Q: What does transition-state theory on r2SCAN+rVV10 (no better than guessing on published processes) give for the initial uptake of (cyclopentadienyl)tris(dimethylamido)hafnium after the inhibitor bis(dimethylamino)dimethylsilane (100 Pa; a full layer wherever it stays) on bare Cu(111) vs. a-HfO₂ (6.7 OH/nm²) (p_precursor = 10 Pa) (remark: this method missed its lab check on sticking probabilities; first steps on ideal surfaces, not a film's selectivity; one patch of a glass that a learned potential made; the limits are for a further step that takes 1 s or no time; this approach missed its lab check on selectivity; uptake on Cu(111) may be too high; uptake on HfO2 is rough)?
A: The lower limit of log10 of the uptake rate on Cu(111) over that on HfO2 (150 °C) is 24.5, the lower limit of log10 of the uptake rate on Cu(111) over that on HfO2 (250 °C) is 21.8, the lower limit of log10 of the uptake rate on Cu(111) over that on HfO2 (350 °C) is 19.4, the upper limit of log10 of the uptake rate on Cu(111) over that on HfO2 (150 °C) is 27.0, the upper limit of log10 of the uptake rate on Cu(111) over that on HfO2 (250 °C) is 23.8 and the upper limit of log10 of the uptake rate on Cu(111) over that on HfO2 (350 °C) is 21.1.